crystal, symmetry, method, result, experimental value
triclinic C₁₈H₂₀Cd₂N₁₀O₁₂, "P-1, no. 2", r2SCAN+rVV10 shifted to the HSE06 gap, refractive index at long wavelengths 1.73; electronic permittivity 2.98; refractive index at 589 nm 1.76; birefringence at long wavelengths 0.262; birefringence at 589 nm 0.289; Abbe number 30, -
cubic TlI, -, r2SCAN shifted to the HSE06 gap + spin-orbit coupling, refractive index at long wavelengths 2.65; electronic permittivity 7.01; refractive index at 589 nm 3.02; onset of direct absorption at 1 per μm 2.23 eV; computed onset above band gap 0.92 eV; onset of direct absorption at 10 per μm 2.82 eV, "refractive index = 2.78 (cubic, at 589 nm); TlI (Cmcm): electronic permittivity = 7.7 (square of refractive index, labelled sodium D line)"